Computed values

At the RPBE level, W migration by the vacancy mechanism in hcp Ru (space group P63/mmc) (path: the lowest for long-range travel, on Ru's site, paired with a vacancy of Ru) shows a migration barrier of 2.19 eV.
At the optB88-vdW//rev-vdW-DF2 level, the reaction TiNCl* + H* → TiN* + HCl* on N/Ti-terminated TiN(100) (remark: the same calculation in rev-vdW-DF2 missed its lab check; freeing the products takes more than this barrier; a lower minimum lies just before the saddle; only an estimate, as no saddle converged; a reactant or product has no intact minimum) shows an activation barrier from the separately adsorbed reactants of 2.18 eV.
At the ωB97M-V/SMD//B3LYP-D4 level, the Si–H bond-breaking reaction of the model silicon cluster Si(SiH3)3-H with HF2⁻ in water (3 additional explicit water molecules, 1 M etchant, associative mechanism) (remark: this method missed its lab check) shows a gas-phase electronic part of the Gibbs energy barrier at 25 °C of 3.8 kJ/mol, a continuum solvation part of the Gibbs energy barrier at 25 °C of 40.1 kJ/mol, a zero-point part of the Gibbs energy barrier at 25 °C of -5.5 kJ/mol, a thermal enthalpy part of the Gibbs energy barrier at 25 °C of 5.8 kJ/mol and an entropic (-TΔS) part of the Gibbs energy barrier at 25 °C of 39.3 kJ/mol.
At the PBEsol level, a Na_{i} center in gallium arsenide (q = +1) shows a distance from Na to Ga (the 4 nearest Ga) of 2.65 Å, a stretching force constant between Na and Ga (the 4 nearest Ga) of 2.9 eV/Å², a distance from Na to As (the 6 nearest As) of 2.86 Å and a stretching force constant between Na and As (the 6 nearest As) of 1.5 eV/Å².